Computed values

Ba2Ni3N2 (Aea2) by r2SCAN -> energy above hull (E_hull) 18 meV atom⁻¹
BiZn2VO6 (P-1), Mo on V's site, in the growth that favours it most by r2SCAN with HSE06 band edges -> formation energy at the VBM for charge state +1 -1.99 eV, formation energy at the VBM for charge state 0 1.12 eV, formation energy at the VBM for charge state -1 4.93 eV
Y8CS3 (R-3m) by r2SCAN+rVV10 -> Vzz at the C nucleus -0.11 ×10²¹ V/m², Vzz at the S nucleus 0.87 ×10²¹ V/m², S quadrupolar asymmetry parameter ηQ 0.61, S quadrupolar coupling magnitude 1.47 MHz, maximum sulfur nuclear quadrupole resonance (NQR) frequency 0.778 MHz
WPd2Au (P4/mmm) by r2SCAN -> Vzz at the Au nucleus 12.2 ×10²¹ V/m², Au quadrupolar asymmetry parameter ηQ 0.00, Au quadrupolar coupling magnitude 161 MHz, maximum gold nuclear quadrupole resonance (NQR) frequency 80.6 MHz
Cr6Rh5Pt (Immm) by r2SCAN -> Vzz at the Pt nucleus 4.27 ×10²¹ V/m², Pt quadrupolar asymmetry parameter ηQ 0.20
Rb2PtAs2 (Cmcm) by GW (G₀W₀@r2SCAN) -> calculated direct band gap 1.36 eV, calculated Eg^SOC 1.35 eV, calculated direct gap Eg,dir with spin-orbit coupling included 1.36 eV
bilayer with bismuth triiodide on top of In2Se3-down by r2SCAN+rVV10 with HSE06 band edges -> conduction-band edge of BiI3 above that of In2Se3-down -0.768 eV
Ca5Ge2As (I4/mcm) by r2SCAN -> occupation n_4s per Ge atom 1.6, centroid of the occupied Ge 4s PDOS (E_VBM = 0) -8.06 eV, occupation n_4p per Ge atom 4.1, centroid of the occupied Ge 4p PDOS (E_VBM = 0) -1.76 eV, occupation n_4s per As atom 1.8, centroid of the occupied As 4s PDOS (E_VBM = 0) -10.48 eV